Simulation summary

[rev-vdW-DF2 on r2SCAN+rVV10 geometries] amorphous SiOC (9 at.% C, no H, modeled as Si42C10O64), one H2O molecule, at one supercell's bottleneck, ringed by 7 Si and 7 O atoms and centred 2.28 Å from the nearest atom of the empty host, with a closest H–O contact of 1.88 Å (remark: not checked against measurements; the glass is a bond-switching model; for the intact gas, which may also react with the glass): barrier to permeation (highest point of the easiest path through the glass, relative to the free gas) = 0.22 eV, barrier to diffusion (highest point of the easiest path through the glass, relative to the lowest site) = 0.97 eV
[PBE0-D3(BJ) on r2SCAN+rVV10 geometries] SiO2 glass with six Si atoms per OH group (represented by Si36O75H6), one H2 molecule (remark: not checked against measurements; the glass is a bond-switching model): barrier to permeation (highest point of the easiest path through the glass, relative to the free gas, median over 5 cells) = 0.29 eV, barrier to diffusion (highest point of the easiest path through the glass, relative to the lowest site, median over 5 cells) = 0.45 eV
[PBE0-D3(BJ) on r2SCAN+rVV10 geometries] TiO2 in the amorphous state, one H2O molecule (remark: not checked against measurements; a learned potential made the glass; for the intact gas, which may also react with the glass; in some cells the gas reacts beyond the saddle, or a lower path may be missing, or the gas only turns or shifts at the saddle): barrier to permeation (highest point of the easiest path through the glass, relative to the free gas, median over 5 cells) = 1.51 eV, barrier to diffusion (highest point of the easiest path through the glass, relative to the lowest site, median over 5 cells) = 2.11 eV
[r2SCAN on r2SCAN+rVV10 geometries] compacted SiO2 glass, one Kr atom, at one supercell's bottleneck, ringed by 8 Si and 8 O atoms and centred 1.69 Å from the nearest atom of the empty host, with a closest Kr–O contact of 2.60 Å (remark: not checked against measurements; the glass is a bond-switching model): barrier to permeation (highest point of the easiest path through the glass, relative to the free gas) = 3.11 eV, barrier to diffusion (highest point of the easiest path through the glass, relative to the lowest site) = 2.86 eV
[r2SCAN+rVV10] porous low-k organosilicate glass (SiCOH) with two methyl groups per three Si atoms (simulated as Si27C18O45H54), one triplet O2 molecule, in the limiting constriction of one cell, whose centre lies 2.66 Å from the nearest atom of the undistorted network, shortest contact 2.69 Å for O···H (remark: not checked against measurements; the glass is a bond-switching model; the search can miss sites where the gas takes an electron or reacts; the top is approximate, as no saddle converged): barrier to permeation (highest point of the easiest path through the glass, relative to the free gas) = -0.11 eV, barrier to diffusion (highest point of the easiest path through the glass, relative to the lowest site) = 0.13 eV, zero-point correction to the barrier to permeation = 0.01 eV
[rev-vdW-DF2 on r2SCAN+rVV10 geometries] Al2SiO5 in the amorphous state, one H2 molecule, at one supercell's bottleneck, ringed by 4 Al, 4 Si and 8 O atoms and centred 1.62 Å from the nearest atom of the empty host, with a closest H–O contact of 1.94 Å (remark: not checked against measurements; a learned potential made the glass): barrier to permeation (highest point of the easiest path through the glass, relative to the free gas) = 1.34 eV, barrier to diffusion (highest point of the easiest path through the glass, relative to the lowest site) = 1.44 eV
[r2SCAN on r2SCAN+rVV10 geometries] SiOCN (amorphous, 11 at% H, model formula Si40O40N18C10H14), one CO molecule (remark: not checked against measurements; the glass is a bond-switching model; for the intact gas, which may also react with the glass; in some cells the barrier is only a lower bound for its path): barrier to permeation (highest point of the easiest path through the glass, relative to the free gas, median over 5 cells) = 0.95 eV, barrier to diffusion (highest point of the easiest path through the glass, relative to the lowest site, median over 5 cells) = 1.07 eV
[r2SCAN on r2SCAN+rVV10 geometries] HfAl2O5 in the amorphous state, one He atom, at one supercell's bottleneck, ringed by 4 Al, 2 Hf and 6 O atoms and centred 1.55 Å from the nearest atom of the empty host, with a closest He–O contact of 2.06 Å (remark: not checked against measurements; a learned potential made the glass): barrier to permeation (highest point of the easiest path through the glass, relative to the free gas) = 1.21 eV, barrier to diffusion (highest point of the easiest path through the glass, relative to the lowest site) = 0.77 eV
[PBE0-D3(BJ) on r2SCAN+rVV10 geometries] Si3N4 in the amorphous state, one H2 molecule, in the limiting constriction of one cell, whose centre lies 1.38 Å from the nearest atom of the undistorted network, shortest contact 1.92 Å for H···N (remark: not checked against measurements; a learned potential made the glass; for the intact gas, which may also react with the glass; the gas reacts beyond the saddle): barrier to permeation (highest point of the easiest path through the glass, relative to the free gas) = 2.47 eV, barrier to diffusion (highest point of the easiest path through the glass, relative to the lowest site) = 2.52 eV
[rev-vdW-DF2 on r2SCAN+rVV10 geometries] amorphous HfO2, one Ne atom, at one cell's bottleneck, in a ring of 4 Hf and 4 O atoms, centred 1.47 Å from the nearest atom of the undisturbed glass, closest contact Ne to O 2.12 Å (remark: not checked against measurements; a learned potential made the glass; bonds of the glass change): barrier to permeation (highest point of the easiest path through the glass, relative to the free gas) = 3.09 eV, barrier to diffusion (highest point of the easiest path through the glass, relative to the lowest site) = 2.87 eV
[rev-vdW-DF2 on r2SCAN+rVV10 geometries] Si44N62H26 supercell representing amorphous SiN:H with 20 at% H, one CO molecule, in the limiting constriction of one cell, whose centre lies 1.66 Å from the nearest atom of the undistorted network, shortest contact 2.24 Å for C···H (remark: not checked against measurements; the glass is a bond-switching model; bonds of the glass change; for the intact gas, which may also react with the glass; the gas reacts beyond the saddle): barrier to permeation (highest point of the easiest path through the glass, relative to the free gas) = 2.52 eV, barrier to diffusion (highest point of the easiest path through the glass, relative to the lowest site) = 2.10 eV
[PBE0-D3(BJ) on r2SCAN+rVV10 geometries] borophosphosilicate glass with three B and two P to 14 Si (modelled as Si28B6P4O75), one CO molecule, at one cell's bottleneck, in a ring of 7 Si, 1 B, 2 P and 10 O atoms, centred 2.2 Å from the nearest atom of the undisturbed glass, closest contact C to O 2.55 Å (remark: not checked against measurements; the glass is a bond-switching model): barrier to permeation (highest point of the easiest path through the glass, relative to the free gas) = 1.36 eV, barrier to diffusion (highest point of the easiest path through the glass, relative to the lowest site) = 1.63 eV